Computed values

## gaseous CH2(SiH3)2⁺, doublet, cation of: 1,3-disilapropane
ωB97X-D3(BJ) results
shortest silicon–hydrogen bond length: 1.468 Å
r_max(Si–H): 1.488 Å
distance between bonded carbon and silicon atoms: 1.983 Å
distance between bonded carbon and hydrogen atoms: 1.090 Å

## gaseous NSi2H6, name: disilylaminyl radical
ωB97X-D3(BJ) results
shortest silicon–hydrogen bond length: 1.482 Å
r_max(Si–H): 1.487 Å
distance between bonded silicon and nitrogen atoms: 1.728 Å